First-principles data

| Formula | Space group | Case | Method | Remark | Result | experiment |
|---|---|---|---|---|---|---|
| CuGeAsS | R3m | - | HSE06+D3 | - | calculated energy gap 0.54 eV | - |
| Ba2BiTaO6 | C2/m | - | r2SCAN, at 0 K, by one route | - | spontaneous electric polarisation (P_s) 0 μC/cm² | - |
| Al2Se3 (aluminum selenide) | R-3m | - | HSE06 | - | calculated energy gap 1.11 eV | Al2Se3 (defect wurtzite, P63mc): band gap 3.1 eV (300 K) |
| CuHg8As8P7 | Cm | - | HSE06 | - | calculated energy gap 0.00 eV | - |
| AlTa3N4 | Pm-3m | (110) face | r2SCAN | perhaps lowered by a distortion | surface energy 0.42 J/m2 | - |
| Sn15IrTe16 | Im-3m | - | r2SCAN+rVV10 | - | net spin moment 0.00 μB per atom | - |
| LiBa4Ta3O12 | Im-3m | - | HSE06 | - | calculated energy gap 4.49 eV | - |
| Ba3Bi2Se6 | C2/m | - | r2SCAN+rVV10 | - | theoretical density 5.99 g/cm³; energy above the lowest-energy combination of other phases 50 meV per atom; cohesive energy (E_coh) 4.03 eV per atom | - |
| TiVP | Pnma | - | r2SCAN | - | net spin moment 0.00 μB per atom | - |
| LiSr2NiN2 | Pmmm | - | r2SCAN | - | bulk modulus B 76 GPa | - |
| Cr | Im-3m | - | r2SCAN | - | E_f 0.00 eV per atom | - |
| CdI2-type hafnium ditelluride | - | - | r2SCAN+rVV10 | - | E_f -0.98 eV per atom | - |
| Sr3GeO5 | I4cm | - | r2SCAN+U ΔSCF, scaled to measurement | - | estimated lowest 4f→5d absorption energy of Ce³⁺ 2.77 eV | - |
| Sc6Rh7Al16 | Fm-3m | (211) face | r2SCAN+rVV10 | - | surface energy 1.97 J/m2 | - |
| K3GdI6 | C2 | - | r2SCAN+rVV10 | - | bulk modulus B 8 GPa | - |
| Ti7Nb8AgC16 | P-1 | - | r2SCAN | - | theoretical density 6.57 g/cm³; energy above the lowest-energy combination of other phases 176 meV per atom; cohesive energy (E_coh) 7.13 eV per atom; density of states at the Fermi level 0.32 per eV per atom | - |
| sigma-Ta11Rh4 | - | - | r2SCAN | - | elongation of the equilibrium morphology 1; equilibrium morphology flatness 1.03; Wulff area ratio A_{hkl}/A_total for the dominant form 23 %; area-weighted mean surface energy from the Wulff construction 2.85 J/m2; formation energy of a 5 nm nanoparticle 0.012 eV per atom; Wulff shape sphericity Ψ 0.98 | - |
| Hf3SnN | Cmcm | (011) face | LDA | - | surface energy 1.98 J/m2 | - |
| Y3BiS6 | P21/m | (001) face | r2SCAN+rVV10 | - | surface energy 0.70 J/m2 | - |
| Mg2GaAsN4 | Pmn21 | - | HSE06 | - | net spin moment 0.00 μB per atom | - |
| UNi2Ge2 | I4/mmm | - | r2SCAN+rVV10 | - | site magnetic moment (max.) 2.32 μ_B; magnetic polarization J 0.00 T; absolute spin polarisation at the Fermi level 0.00 %; lowest energy among non-FM spin configurations, referenced to FM -109 meV per magnetic atom | - |
| Sb2TeS2 | R3m | - | derived from HSE06, and from the study of doping limits (r2SCAN+rVV10, against HSE06's band edges) | - | Fermi energy range ΔE_F between the two doping limits 0.12 eV | - |
| CaZn15V16O48 | P1 | - | HSE06 | - | calculated energy gap 2.05 eV | - |
| Zr4Al3C6 | P63/mmc | - | r2SCAN | - | net spin moment 0.00 μB per atom | - |